| crystal | symmetry | system | method | calculated E_g [eV] |
|---|---|---|---|---|
| Si3C2 | Cm | (001)-plane biaxial strain: +1.6%, cell clamped out of plane | GFN1-xTB (tight binding) | 0.0 |
| CsCaCO3F | P-6m2 | - | PBE0 | 6.9 |
| cubic spinel zinc gallate | - | - | AM05 | 2.5 |
| SZO | R3c | - | LDA | 3.8 |
| CuGa3P2Se2 | P-4m2 | on the lattice of CuAl3P2Se2 | HSEsol | 1.5 |
| InGa2AlSb2As2 | Cm | uniaxial strain ε = -3% along [001] | mBEEF | 0.4 |
| Be2Pb2PAs3 | C2 | - | HISS | 0.7 |
| CdMg3O4 | P-4m2 | - | HSE06 | 3.2 |
| Rb2ScInBr6 | R-3 | - | HSE06 | 3.3 |
| Ga2Al4PNAs4 | Cm | - | HSE06 | 1.1 |
| Y2CF2 | P-3m1 | - | DD-RSH-CAM | 2.3 |
| RbRhSe2 | R-3m | - | GW (G0W0 from HSE06) | 1.9 |
| Pb2Sn2Se2STe | Cm | +3% equibiaxial strain in (001) | TASK | 0.9 |
| TiVI6 | P-31m | with the lattice vectors of ZrVI6 | HSE06+D3(BJ) | 1.1 |
| CuGaI4 | C2 | - | HSE06 | 3.2 |
| LuZnNO | P4/mmm | - | PBEsol | 0.0 |
| lead sesquioxide | P21/c | P = 8 GPa | GAM | 1.2 |
| MgBeGe2Sb4 | I-4 | - | SCAN0 | 1.2 |
| Li3SiF7 | Cm | - | GW (G0W0 from r²SCAN) | 12.2 |
| Sc4CB | P2/m | - | HSE06 | 0.0 |
| RuCuP | F-43m | - | HSE06 | 0.0 |
| W2ZrTiN4 | P3m1 | - | PBEsol | 0.0 |
| sodium dititanate | C2/m | - | r²SCAN+D3(BJ)-ATM | 3.6 |
| Ti5S4 | I4/m | - | optB86b-vdW+SOC | 0.0 |